Compound, Symmetry, Method, Result
C2 Ga1 Nb3, No. 194, DFT (PBEsol), density of electronic states g(E) within roughly 0.4 eV on either side of the Fermi level 0.317 states/eV per atom
GaB4P5, R3m, PET-MAD-S 1.6 (machine-learned potential), heat of formation -0.35 eV per atom